amorphous SiO₂ with 4.1 OH/nm², (2,4-dimethylpentadienyl)(ethylcyclopentadienyl)ruthenium adsorbed on a full inhibitor layer of bis(dimethylamino)dimethylsilane (bound by SiMe2(NMe2)2 + H* → SiC4H12N* + C2H7N; 2.1 per nm²), less one molecule per cell,, A = 1.45 nm², P = 10 Pa
functional: transition-state theory on ωB97M-V//r2SCAN+rVV10
remark: not checked against measurements; one patch of a glass that a learned potential made; the reference layer relaxed to a lower form; the slab has a lower form; with estimated vibrations
log10 of the equilibrium fractional coverage by the intact molecule, ignoring reactions (250 °C): -6.2